First-principles data

## Rb<sub>2</sub>K<sub>2</sub>Ge<sub>9</sub> (I4mm)
DFT (r2SCAN) results
calculated minimum direct band gap: 1.52 eV

## Al<sub>2</sub>Si<sub>8</sub>C<sub>9</sub>O (Pmc2<sub>1</sub>)
hybrid DFT (HSE06) results
calculated minimum direct band gap: 3.48 eV